Simulation summary

Calculations on Rh_Si in diamond cubic Si (Fd-3m, no. 227) (charge state 0, total spin 1/2, approximate point group C3v) with DD-PBE0 on HSE06 geometries (remark: sensitive to the k-mesh) yield a summed spin population Σρ(Rh) of 0.21 electrons and a summed spin population Σρ(Si) of 0.79 electrons.